Calculated properties

La2ICl2 (space group #12) by r2SCAN+rVV10 → ΔH_f -2.0 eV per atom
CaVHO2 (space group C2/c) by r2SCAN → ΔH_f -2.3 eV per atom
lanthanum nickel oxide La4Ni3O9 (space group #71) by r2SCAN+U → ΔH_f -2.7 eV per atom
Cs2Ba9Se9 (space group I4/mmm) by r2SCAN → ΔH_f -2.1 eV per atom
lithium copper boride Li3CuB2 (space group #156) by r2SCAN → ΔH_f 0.0 eV per atom
thorium manganese hydride ThMnH8 (space group #38) by r2SCAN → ΔH_f -0.2 eV per atom
ThSCl (space group Pmmn) by r2SCAN → ΔH_f -2.2 eV per atom
barium bismuth arsenide Ba3BiAs (space group #148) by r2SCAN → ΔH_f -1.2 eV per atom
AuGa2O4H (space group R-3m) by r2SCAN → ΔH_f -1.5 eV per atom
lanthanum bismuth aluminum oxide LaBiAl2O6 (space group #44) by HSE06 → ΔH_f -2.8 eV per atom
YMnSi (space group P4/nmm) by r2SCAN+rVV10 → ΔH_f -0.7 eV per atom
barium zirconium borate (space group #148) by r2SCAN+rVV10 → ΔH_f -3.2 eV per atom
BaHgO2 (space group P63/mmc) by r2SCAN → ΔH_f -1.7 eV per atom
BaHg2Pb2 (space group I4/mmm) by r2SCAN → ΔH_f -0.4 eV per atom
copper tungsten oxide Cu2WO5 (space group #2) by r2SCAN → ΔH_f -1.5 eV per atom
neodymium mercury arsenide NdHg5As2 (space group #129), treated as non-magnetic by r2SCAN → ΔH_f -0.4 eV per atom
copper manganese chloride Cu2MnCl4 (space group #65) by r2SCAN → ΔH_f -1.0 eV per atom
chromium molybdenum selenide Cr3MoSe6 (space group #148) by r2SCAN → ΔH_f -0.7 eV per atom
neptunium molybdenum boride NpMoB4 (space group #55) by r2SCAN → ΔH_f -0.6 eV per atom
lithium scandium nickel carbide LiScNi6C2 (space group #225) by PBE → ΔH_f -0.2 eV per atom
K2CuF5 (space group Pnma) by r2SCAN → ΔH_f -2.5 eV per atom
TaVI6 (space group P-31m) by r2SCAN+rVV10 → ΔH_f -0.6 eV per atom
Mn-Co-Be compound MnCo5Be2 (space group #166) by r2SCAN → ΔH_f -0.1 eV per atom
cerium ytterbium lutetium oxide CeYb3LuO5 (space group #160) by r2SCAN+U → ΔH_f -3.2 eV per atom